Calculated properties

MgCl2(10-14) surface, reaction Mg* + NMe3(g) → Mg(NMe3)* at a top Mg atom (originally bonded to 5 Cl), 1.56 nm^2 surface supercell by RPBE//r2SCAN+rVV10 (remark: not checked against measurements) => reaction energy of the ligand's uptake -0.35 eV
first transition state in the aqueous cleavage of the Ge-O bond of GeH2(GeH3)-OH (a cluster model of germanium) by HCl, 3 further explicit waters, etchant at 1 mol/L, its parts already together, associative path; at this point: Ge-Cl forms and 2 H transfers by B3LYP-D4/C-PCM => r(Ge–O_leaving) 1.892 Å, unsigned wavenumber of the imaginary mode 541 cm^-1, Ge-Cl distance (forming bond) 3.132 Å, attack angle relative to the bond to the leaving group 169 deg